| Formula | System | Theory | Remark | Result |
|---|---|---|---|---|
| CH adsorbed on N/Ti-terminated TiN(100) | - | optB88-vdW//rev-vdW-DF2 | the same calculation in rev-vdW-DF2 missed its lab check | formation energy ΔEf with respect to gaseous CH₄ and H₂ 2.41 eV |
| single H trapped at an O vacancy in amorphous In–Ga–O with an In:Ga cation ratio of 1:5 | average over sites, Fermi energy at the conduction band bottom, with respect to ½O₂ and ½H₂ | HISS | a learned potential made the glass; not checked against measurements | defect formation energy E^f[X^q] for q = +1 4.43 eV |
| Ni(EtCp) adsorbed on Ni-terminated δ-Ni2Si(100) (axes b < a < c) | - | optB88-vdW//rev-vdW-DF2 | the same calculation in rev-vdW-DF2 missed its lab check | formation energy E_f with respect to solid nickel and gaseous CH₄ and H₂ 5.19 eV |
| substitutional nitrogen impurity (N_O) in an amorphous oxide of In and Zn in the atomic ratio 2:1 | O site, d(In–O) = 2.05, 2.11, 2.13 Å in the defect-free cell, EF = E_CBM, chemical potentials from ½N₂ and ½O₂ | HISS | a learned potential made the glass; not checked against measurements, and a related check on crystals missed; one site in one model | defect formation energy E^f[X^q] for q = +1 5.92 eV; defect formation energy E^f[X^q] for q = -1 3.95 eV |
| cyclo-C(CHCH)CCHCHCH_ads at the Ir(211) surface | - | RPBE//rev-vdW-DF2 | the same calculation in rev-vdW-DF2 missed its lab check | formation energy ΔEf with respect to gaseous CH₄ and H₂ 8.77 eV |
| PH adsorbed on the Si-terminated Mo₃Si(110) surface | - | r²SCAN+rVV10//rev-vdW-DF2 | the same calculation in rev-vdW-DF2 missed its lab check | formation energy ΔEf with respect to gaseous PH₃ and H₂ -1.33 eV |
| F on O's site in amorphous In-Zn oxide (In:Zn = 1:2) | at an O site originally bonded to Zn at 1.93 Å, Zn at 2.07 Å, Zn at 2.07 Å, Zn at 2.15 Å, Zn at 2.16 Å, Fermi level at the conduction band minimum, against ½F2 and ½O2 | r²SCAN | a learned potential made the glass; not checked against measurements; one site in one model | defect formation energy E^f[X^q] for q = +1 -1.35 eV |
| adsorbed Rh(CH₃CH(CH₂)CH₃)Cl₂ on the aluminum/rhodium-terminated (110) surface of RhAl | - | RPBE//rev-vdW-DF2 | the same calculation in rev-vdW-DF2 missed its lab check | formation energy relative to Rh(s), CH₄(g), HCl(g) and H₂(g) 2.73 eV |
| adsorbed Mo(CO)₄ on Mo(110) | - | rev-vdW-DF2 | this method missed its lab check | formation energy relative to Mo(s), CH₄(g), H₂O(g) and H₂(g) 3.47 eV |
| SiH2OC(CH3)(CHC(CH3)(O)) adsorbed on Si-terminated NiSi2(111) | - | RPBE//rev-vdW-DF2 | the same calculation in rev-vdW-DF2 missed its lab check | energy of formation from CH₄(g), H₂O(g), SiH₄(g) and H₂(g) 5.61 eV |
| O_i defect in amorphous In-Ga-Zn oxide, cation ratio In:Ga:Zn = 2:3:1 | site that forms a peroxide in charge state 0, with O–In bond lengths of 2.16 and 2.26 Å for one O and 2.16 and 2.24 Å for the other, EF at the CBM, referenced to ½O₂ | HISS | a learned potential made the glass; not checked against measurements, and a related check on crystals missed; one site in one model | defect formation energy E^f[X^q] for q = 0 1.01 eV; defect formation energy E^f[X^q] for q = -2 -2.66 eV |
| Ir(PF3) adsorbed on Si-terminated IrSi(011) (axes b < a < c) | - | rev-vdW-DF2 | this method missed its lab check | formation energy relative to Ir(s), HF(g), PH₃(g) and H₂(g) -2.41 eV |
| one added water molecule (whole or as two hydroxyls) in amorphous In-Ga oxide (In:Ga = 3:1) | at a site beside a void where it rests at charge 0 as two hydroxyls, with O bonded to In at 2.08 Å, In at 2.18 Å, and O bonded to Ga at 2.02 Å, In at 2.11 Å, Fermi level at the conduction band minimum, against water vapour | r²SCAN | a learned potential made the glass; not checked against measurements, and a related check on crystals missed; without dispersion; one site in one model | defect formation energy E^f[X^q] for q = 0 -0.88 eV |
| SiH2OCH(CH3)2 adsorbed on Si-terminated C54-TiSi2(111) | - | RPBE//rev-vdW-DF2 | the same calculation in rev-vdW-DF2 missed its lab check | energy of formation from CH₄(g), H₂O(g), SiH₄(g) and H₂(g) 2.01 eV |
| Pt(MeCp)(CH3)2 adsorbed on Si-terminated PtSi(011) (axes b < a < c) | - | optB88-vdW//rev-vdW-DF2 | the same calculation in rev-vdW-DF2 missed its lab check | formation energy E_f with respect to solid platinum and gaseous CH₄ and H₂ 6.39 eV |
| Ni(tmeda)(C2H5)Cl adsorbed on Al/Ni-terminated NiAl(110) | tmeda: tetramethylethylenediamine | rev-vdW-DF2 | this method missed its lab check | formation energy E_f with respect to solid nickel and gaseous CH₄, NH₃, HCl and H₂ 5.86 eV |
| SiBrI₂ adsorbed on the Si-terminated NbSi₂(101̄2) surface | - | r²SCAN+rVV10//rev-vdW-DF2 | the same calculation in rev-vdW-DF2 missed its lab check | energy of formation from HBr(g), SiH₄(g), HI(g) and H₂(g) -3.56 eV |
| interstitial O in amorphous In-Ga oxide (In:Ga = 1:2) | at a site where it rests at charge 0 as a peroxide ion, with O bonded to Ga at 2.00 Å, In at 2.27 Å, and O bonded to Ga at 1.91 Å, Ga at 2.02 Å, Fermi level at the conduction band minimum, against ½O2 | r²SCAN | a learned potential made the glass; not checked against measurements, and a related check on crystals missed; one site in one model | defect formation energy E^f[X^q] for q = 0 1.22 eV; defect formation energy E^f[X^q] for q = -2 -0.97 eV |
| CH₂NCH_ad on N-term. ε-TaN(101̄1) | - | r²SCAN+rVV10//rev-vdW-DF2 | the same calculation in rev-vdW-DF2 missed its lab check | energy of formation from CH₄(g), NH₃(g) and H₂(g) 0.65 eV |
| CH adsorbed on Ru(0001) already carrying 7.9 F adatoms per square nanometre | in-plane cell area 1.02 nm² | optB88-vdW//rev-vdW-DF2 | the same calculation in rev-vdW-DF2 missed its lab check on clean surfaces | formation energy ΔEf with respect to gaseous CH₄ and H₂ 0.59 eV; adsorption energy relative to that on the clean surface (positive = destabilized) 0.11 eV |
| one added water molecule (whole or as two hydroxyls) in amorphous In-Zn oxide (In:Zn = 1:5) | at a site beside a void where it rests at charge 0 as two hydroxyls, with O bonded to Zn at 1.94 Å, Zn at 2.08 Å, Zn at 2.12 Å, and O bonded to Zn at 1.95 Å, Zn at 1.99 Å, Zn at 2.44 Å, Fermi level at the conduction band minimum, against water vapour | DD-PBE0 | a learned potential made the glass; not checked against measurements, and a related check on crystals missed; without dispersion; one site in one model; includes a lasting rearrangement of the glass | defect formation energy E^f[X^q] for q = 0 -1.17 eV |
| SiHOC(CH3)(CHC(CH3)(O)) adsorbed on Ni(111) | - | RPBE//rev-vdW-DF2 | the same calculation in rev-vdW-DF2 missed its lab check | energy of formation from CH₄(g), H₂O(g), SiH₄(g) and H₂(g) 5.79 eV |
| nitrogen incorporated in place of oxygen in an amorphous oxide of In, Ga and Zn in the atomic ratio 4:2:3 | where the host O had bonds of 1.85 Å to Ga and 2.09 and 2.14 Å to In, Fermi level at the bottom of the conduction band, with respect to 1/2 N₂ and 1/2 O₂ | HISS | a learned potential made the glass; not checked against measurements, and a related check on crystals missed; a single hole may be bound too weakly; one site in one model | defect formation energy E^f[X^q] for q = 0 4.69 eV |
| interstitial F in amorphous InGaZnO4 | at a site where it rests at charge -1 as a fluoride ion, with F bonded to Zn at 2.16 Å, In at 2.24 Å, Fermi level at the conduction band minimum, against ½F2 | HISS | a learned potential made the glass; not checked against measurements; one site in one model | defect formation energy E^f[X^q] for q = -1 -3.67 eV |
| CHC adsorbed on Al-terminated θ-CuAl2(001) | - | RPBE//rev-vdW-DF2 | the same calculation in rev-vdW-DF2 missed its lab check; the surface itself rearranges | formation energy ΔEf with respect to gaseous CH₄ and H₂ 3.73 eV |
| adsorbed CHC(C)OH on Rh(211) | - | r²SCAN+rVV10//rev-vdW-DF2 | the same calculation in rev-vdW-DF2 missed its lab check; the slab's lower magnetic state isn't used | energy of formation from CH₄(g), H₂O(g) and H₂(g) 2.96 eV |
| CH₃CHC adsorbed on the Al-terminated Al₃Ta(110) surface | - | optB88-vdW//rev-vdW-DF2 | the same calculation in rev-vdW-DF2 missed its lab check | formation energy ΔEf with respect to gaseous CH₄ and H₂ 2.90 eV |
| interstitial Cl in amorphous Ga2O3 | mean over sites, Fermi level at the conduction band minimum, against ½Cl2 | HISS | a learned potential made the glass; not checked against measurements | defect formation energy E^f[X^q] for q = -1 -1.74 eV |
| chlorine incorporated in place of oxygen in an amorphous oxide of In, Ga and Zn in the atomic ratio 3:1:1 | EF at CBM, vs. ½Cl₂ and ½O₂, original O-site coordination: 1 Zn (2.07 Å) + 3 In (2.12, 2.16, 2.22 Å) | HSE06 (relaxed in HSE06) | a learned potential made the glass; not checked against measurements; one site in one model; the ion has left its site, so it's more like an interstitial near a neutral vacancy | defect formation energy E^f[X^q] for q = -1 4.12 eV |
| Al(C₂H₅)₃Cl(ads) on CoAl(110) with Al/Co termination | - | RPBE//rev-vdW-DF2 | the same calculation in rev-vdW-DF2 missed its lab check | formation energy relative to Al(s), CH₄(g), HCl(g) and H₂(g) 4.53 eV |
| interstitial H near the interface of Al2O3 on As-terminated In0.5Ga0.5As(001) | 9.2 Å into the In0.5Ga0.5As from interface 1, the upper As-terminated (001) face of In0.5Ga0.5As against Al2O3, bonded to 1 As + 1 In at charge +1, bonded to 1 Ga at charge -1, Fermi level at the VBM of In0.5Ga0.5As, against H2 molecules | HISS | one site in one model; not checked against measurements | E^f (q = +1) 0.53 eV; E^f (q = 0) 1.83 eV |
| surface-bound CH₂C(C)NH₂ on (001)-oriented, Mo/N-terminated beta-phase Mo₂N | - | rev-vdW-DF2 | this method missed its lab check; the program warned about an electronic state | energy of formation from CH₄(g), NH₃(g) and H₂(g) 1.77 eV |